Simulation summary

We ran r2SCAN on HSE06 geometries on interstitial N in wurtzite ZnO [P63mc] (charge +2, spin 1/2, about Cs symmetry, nucleus: Zn with 3 O at 1.89 to 1.96 Å and 1 N at 1.97 Å, 1.97 Å from the atom with the most spin) (remark: this charge is never the stable one) and found that its ⁶⁷Zn quadrupolar coupling constant CQ is 27.1 MHz and its net spin within the atom's Voronoi cell is 0.001 electrons.